DFT results

| formula | space group | case | theory | remark | relative energy E$_{rel}$ (reference: Cm ordering) [meV atom⁻¹] |
|---|---|---|---|---|---|
| Ge$_2$BiSbTe$_5$ | P1 | P1-ordered, unlike-pair fraction 67% | r²SCAN+SOC | doubtful: it includes the strain energy of another functional's geometry | -4.188 |